DFT results

formula; symmetry; case; method; theoretical energy band gap [eV]; measured
ordered ZnS₀.₈₇₅Se₀.₁₂₅; P3m1, #156; -; DFT (PBEsol); 1.64; -
Y₃Sc₂Al₂N₇; R3m, #160; -1.5% biaxial strain in the (0001) plane; BLYP; 0.24; -
rock-salt TiC; Fm-3m; at 6 GPa; revTPSS; 0.00; -
rock-salt molybdenum mononitride; Fm3̄m, #225; on the lattice of TiN; DFT (PBEsol); 0.00; unstrained MoN (B1, Fm-3m): band gap 0 eV (a metal, no gap)